At the rev-vdW-DF2 level, PH3 adsorbed on the bare (110) facet of Nb (molecularly adsorbed at 0.81 per nm²) (remark: partly dissociated, with a bond stretched by over 18%; at best metastable, as a reacted form is lower in r2SCAN+rVV10) shows a min. d(P–Nb), adsorbate P to surface Nb of 2.50 Å.